DFT results

pair of neutral F and W atoms in vacuum, most stable electronic state found, plus sign indicates excess positive charge on the W side | scalar-relativistic r2SCAN | dipole moment (1.1 Å apart): -2.66 D | dipole moment (1.2 Å apart): -1.89 D | dipole moment (1.3 Å apart): -1.25 D | dipole moment (1.4 Å apart): -0.69 D | dipole moment (1.5 Å apart): -0.48 D | dipole moment (1.6 Å apart): -0.04 D
gaseous Mg2(dmamp)2(acac)2, from the crystal with space group P-1, 1 formula unit per primitive cell | rev-vdW-DF2 | dipole moment: 0.00 D | lowest harmonic wavenumber: 12 cm-1 | mean Mg-O bond length: 1.994 Å | mean Mg-N bond length: 2.253 Å | mean bridged Mg-Mg distance: 3.036 Å
gaseous [Cd(OEt)2]2 | PBE0-D3(BJ) | dipole moment: 0.03 D | HOMO energy: -6.72 eV | theoretical HOMO-LUMO gap: 5.38 eV | zero-point energy: 730.7 kJ/mol | standard entropy at 298 K: 681 J/(mol K) | harmonic wavenumber of the strongest infrared band: 1155 cm-1
gaseous CH3CH(CH3)NCHCH3 | PBE0-D3(BJ) | dipole moment: 1.44 D | HOMO energy: -7.17 eV | theoretical HOMO-LUMO gap: 7.05 eV | zero-point energy: 401.3 kJ/mol | standard entropy at 298 K: 352 J/(mol K)
gaseous [Y(vinyl)3]2 | PBE0-D3(BJ) | dipole moment: 0.55 D | HOMO energy: -6.47 eV | theoretical HOMO-LUMO gap: 4.97 eV | zero-point energy: 643.0 kJ/mol | standard entropy at 298 K: 639 J/(mol K) | harmonic wavenumber of the strongest infrared band: 488 cm-1
pair of neutral Ar and Ag atoms in vacuum, most stable electronic state found, plus sign indicates excess positive charge on the Ag side | scalar-relativistic r2SCAN | dipole moment (1.2 Å apart): -1.03 D | dipole moment (1.3 Å apart): -1.46 D | dipole moment (1.4 Å apart): -1.86 D | dipole moment (1.5 Å apart): -2.22 D | dipole moment (1.6 Å apart): -2.50 D | dipole moment (1.8 Å apart): -2.80 D
gaseous V(CH3)Cl3 | ωB97X-D3(BJ) | dipole moment: 1.87 D
gaseous Ga(C2H5)2I | ωB97X-D3(BJ) | dipole moment: 2.81 D
gaseous Fe(CO)4(PEt3) | PBE0-D3(BJ) | dipole moment: 5.48 D | HOMO energy: -6.38 eV | theoretical HOMO-LUMO gap: 5.89 eV | zero-point energy: 622.4 kJ/mol | standard entropy at 298 K: 597 J/(mol K) | harmonic wavenumber of the strongest infrared band: 2043 cm-1
pair of neutral Ni and Os atoms in vacuum, most stable electronic state found, plus sign indicates excess positive charge on the Os side | scalar-relativistic r2SCAN | dipole moment (0.35 Å apart): -2.66 D | dipole moment (0.4 Å apart): 0.73 D | dipole moment (0.45 Å apart): 1.91 D | dipole moment (0.5 Å apart): 2.96 D | dipole moment (0.6 Å apart): 0.71 D | dipole moment (0.7 Å apart): 1.40 D
gaseous As(tBu)Cl2 | PBE0-D3(BJ) | dipole moment: 3.03 D | HOMO energy: -7.37 eV | theoretical HOMO-LUMO gap: 6.08 eV | zero-point energy: 326.3 kJ/mol | standard entropy at 298 K: 413 J/(mol K) | harmonic wavenumber of the strongest infrared band: 379 cm-1
gaseous SnMe3(CH2SiMe3), name: trimethyl(trimethylsilylmethyl)tin | ωB97M-V without VV10//ωB97X-D3(BJ) | dipole moment: 0.15 D
pair of neutral Kr and Sb atoms in vacuum, most stable electronic state found, plus sign indicates excess positive charge on the Sb side | scalar-relativistic r2SCAN | dipole moment (3.5 Å apart): -0.43 D | dipole moment (3.75 Å apart): -0.25 D
gaseous AlH3(AsH3), name: (arsine)trihydridoaluminium | ωB97M-V without VV10//ωB97X-D3(BJ) | dipole moment: 3.80 D
gaseous CH3CH2SiH2SiH3 | ωB97X-D3(BJ) | dipole moment: 1.01 D
pair of neutral Se and In atoms in vacuum, most stable electronic state found, plus sign indicates excess positive charge on the In side | scalar-relativistic r2SCAN (remark: the basis may hold a barely bound electron too tightly) | dipole moment (0.4 Å apart): -2.36 D
pair of neutral V and I atoms in vacuum, most stable electronic state found, plus sign indicates excess positive charge on the I side | scalar-relativistic r2SCAN | dipole moment (0.7 Å apart): -4.03 D | dipole moment (0.8 Å apart): -2.75 D | dipole moment (0.9 Å apart): -2.07 D | dipole moment (1 Å apart): -1.03 D | dipole moment (1.1 Å apart): 0.06 D | dipole moment (1.2 Å apart): -0.23 D
an isolated pair of neutral He and B atoms, lowest electronic state found, positive if the B end is positive | scalar-relativistic r2SCAN | dipole moment (0.05 Å apart): 0.02 D | dipole moment (0.07 Å apart): 0.07 D | dipole moment (0.1 Å apart): 0.33 D | dipole moment (0.125 Å apart): -0.46 D | dipole moment (0.15 Å apart): -0.65 D | dipole moment (0.2 Å apart): -1.05 D
gaseous Si(OMe)3(OtBu) | PBE0-D3(BJ) | dipole moment: 0.43 D | HOMO energy: -7.99 eV | theoretical HOMO-LUMO gap: 7.80 eV | zero-point energy: 671.9 kJ/mol | standard entropy at 298 K: 550 J/(mol K) | harmonic wavenumber of the strongest infrared band: 1149 cm-1
gaseous ReO2F, name: fluorodioxorhenium | ωB97M-V without VV10//ωB97X-D3(BJ) | dipole moment: 1.30 D
pair of neutral Kr and Pt atoms in vacuum, most stable electronic state found, plus sign indicates excess positive charge on the Pt side | scalar-relativistic r2SCAN | dipole moment (1.4 Å apart): 0.92 D | dipole moment (1.5 Å apart): 0.74 D | dipole moment (1.6 Å apart): 0.47 D | dipole moment (1.8 Å apart): -0.14 D | dipole moment (2 Å apart): -0.67 D | dipole moment (2.2 Å apart): -1.01 D
gaseous HfCl3(OSiH3) | PBE0-D3(BJ) | dipole moment: 1.93 D | HOMO energy: -9.39 eV | theoretical HOMO-LUMO gap: 7.87 eV | zero-point energy: 85.8 kJ/mol | standard entropy at 298 K: 433 J/(mol K) | harmonic wavenumber of the strongest infrared band: 953 cm-1
gaseous MoO(OMe)2, name: dimethoxooxomolybdenum | ωB97M-V without VV10//ωB97X-D3(BJ) (remark: a ground state's spin is unsure) | dipole moment: 3.97 D
gaseous CH3CN | PBE0-D3(BJ) | dipole moment: 4.05 D | HOMO energy: -9.49 eV | theoretical HOMO-LUMO gap: 9.10 eV | zero-point energy: 119.2 kJ/mol | standard entropy at 298 K: 242 J/(mol K)